Simulation summary

BiRuO3 (space group R3c, #161), (11-20) surface, film thickness 11.6 Å by PBE → mean nearest-neighbour distance 2.074 Å, film thickness measured between the outermost atomic centers 10.69 Å, shortest interatomic distance d_min 1.909 Å
ordered Ge0.7Si0.3 (space group Cm, #8), neutral Ge on the Si site (Ge_Si) (site 3 of 3), 30-site supercell by LDA → calculated width of the largest electronic gap close to E_F 0.272 eV, calculated electronic gap between occupied and empty levels 0.272 eV
Mg2SnSiO6 (space group R3, #146), Sb substitutional on Si (Sb_Si), site fraction 1/4 by LDA (remark: doubtful: it includes the strain energy of another functional's geometry) → substitutional energy 6.6 eV
corundum-type In2O3 (space group R-3c, #167), (0001) surface, film thickness 4.8 Å by PBEsol+D3 → E_vac − E_CBM 4.5 eV [observed: In2O3 (Ia-3): electron affinity 4.5 eV]